{"formula": "full-Heusler TaFe₂Al", "sg": "No. 225", "case": "ε_biax = +2.4% in the (110) plane, all other strains zero", "xc": "r2SCAN", "calculated Eg^dir [eV]": 0.608}
{"formula": "Al₂NP", "sg": "No. 26", "case": "-4.5% [010] uniaxial strain", "xc": "PBEsol on HSE06 bands+SOC", "directionally averaged electron mobility at 300 K [cm² V⁻¹ s⁻¹]": 796.5, "electron mobility along the stress direction at 300 K [cm² V⁻¹ s⁻¹]": 698.1, "electron mobility μe at 300 K averaged over directions normal to the stress axis [cm² V⁻¹ s⁻¹]": 845.6, "directionally averaged hole mobility at 300 K [cm² V⁻¹ s⁻¹]": 100.5, "μp (∥ stress, 300 K) [cm² V⁻¹ s⁻¹]": 10.86, "mean hole mobility transverse to the applied stress at 300 K [cm² V⁻¹ s⁻¹]": 145.3}
{"formula": "ThSeF₂", "sg": "No. 59", "case": "same cell size and shape as ThSF₂", "xc": "vdW-DF-cx", "calculated Eg^dir [eV]": 2.181}
{"formula": "Sc₄CSe₃", "sg": "No. 65", "xc": "PBEsol", "resistivity ρ at 300 K [uOhm cm]": 33.4}
{"formula": "LiCo₂GaO₄", "sg": "No. 121", "xc": "r2SCAN", "remark": "not the ground state", "CBM effective mass [mₑ]": 0.31}
{"formula": "Rb₄HCl₃", "sg": "No. 65", "case": "external pressure of 4 GPa", "xc": "r2SCAN+D3(BJ)-ATM", "one-third of the trace of the high-frequency dielectric tensor": 2.498, "isotropically averaged refractive index n(λ → ∞)": 1.581}
{"formula": "MgTi2O4", "sg": "Cmcm", "xc": "HISS", "remark": "doubtful: it relaxed to a cell whose proportions differ from the given one's by over 8%", "average DOS within approximately ±0.4 eV of the Fermi level [states/eV per atom]": 0.129}
{"formula": "Ba₂CaZn₃O₃S₃", "sg": "No. 146", "case": "(0001) biaxial strain, ε = -3%", "xc": "r2SCAN", "ε⊥ (normal to the (0001) plane) [%]": 2.795}
{"formula": "AuPd₂Sn₂Sb", "sg": "No. 166", "xc": "HSE06", "calculated electronic band gap [eV]": 0.00}
{"formula": "Zr₄CdGa", "sg": "No. 97", "case": "+2% [110] uniaxial strain", "xc": "HSE06", "remark": "without LO-TO splitting", "highest phonon wavenumber at q = 0 (without LO–TO splitting) [cm-1]": 273}
{"formula": "CuIn₄AlTe₈", "sg": "No. 111", "xc": "PBEsol", "lowest optical phonon frequency at Γ (imaginary shown as negative) [cm-1]": 33.26}
{"formula": "Mg2Cd4SeTe5", "sg": "P3m1", "xc": "LDA", "atomic volume [Å³/atom]": 31.4}
{"formula": "Cu₂ZnSnSe₃S", "sg": "No. 8", "case": "same cell size and shape as Cu₂CdSnSe₃S", "xc": "r2SCAN", "remark": "without LO-TO splitting", "highest phonon wavenumber at q = 0 (without LO–TO splitting) [cm-1]": 281}
{"formula": "LiRuF₆", "sg": "No. 149", "case": "ε_biax = +3% in the (11-20) plane, all other strains zero", "xc": "BLYP", "max. atomic spin moment ms [μB]": 2.060}
{"formula": "Zr2AuC", "sg": "P63/mmc", "xc": "PBEsol", "heat of formation [eV per atom]": -0.72}
{"formula": "MnCo", "sg": "No. 51", "case": "ε_biax = +1% in the (001) plane, all other strains zero", "xc": "HSE06", "lowest optical phonon frequency at Γ (imaginary shown as negative) [cm-1]": 156.4}